Simulation summary

| Crystal | Symmetry | Case | Functional | Remark | Result | measured |
|---|---|---|---|---|---|---|
| ordered Rb0.5Li0.5Au | P4/mmm | - | BLYP | - | computed band gap 0.0 eV | - |
| FeBi2Se4 | - | sheet, +1.5% in-plane biaxial strain | DFT-LDA | - | spin polarisation near the Fermi level -65.97 %; largest spin moment on one atom 3.153 μB; energy relative to the unstrained cell 3.115 meV/atom; mean in-plane stress, positive in tension 1.717 N/m | - |
| ordered Ga0.25Al0.75N | Pm | Pm atomic arrangement with 42% mixed pairs | DFT-LDA | doubtful: it includes the strain energy of another functional's geometry | energy relative to the Pmc21 order with 42% unlike pairs 0.771 meV/atom | - |
| Ta2Nb2AsP3 | C2 | uniaxial [010] strain of -1% | DFT (PBEsol) | - | lattice constant a 4.747 Å; lattice constant b 11.25 Å; lattice constant c 4.747 Å; density 9.376 g/cm³; mean distance to the nearest neighbour 2.519 Å; shortest distance from P to its first shell of neighbours 2.500 Å | - |
| gallium-I | - | at 4 GPa | DFT (PBE) | - | lowest optical phonon at the zone centre (negative if imaginary) 76.40 cm⁻¹ | - |
| ordered Cd0.25Zn0.75O | Amm2 | - | MACE-MPA-0 (machine-learned potential) | - | volume 13 Å³ per atom | - |
| Hf2VSe6 | - | sheet, +0.5% in-plane biaxial strain | DFT (PBE) | - | work function 5.5 eV | - |
| 3C-gallium(III) phosphide | - | - | HSE06@PBE | - | computed band gap 2.3 eV | band gap = 2.27 eV |